| Compound | Case | Functional | Remark | Adsorption energy before reaction (negative if bound) [eV] |
|---|---|---|---|---|
| α-cristobalite SiO2(101) with 4.9 single silanols per nm² | etch step (*O)3Si(NH2) + HCl(g) → (*O)2SiCl(NH2) + *OH (HCl breaking the Si-O back bond), 1.63 nm² cell | rev-vdW-DF2//r2SCAN+rVV10 | not checked against measurements; a proton is already shared or passed in the adsorbed state | -0.80 |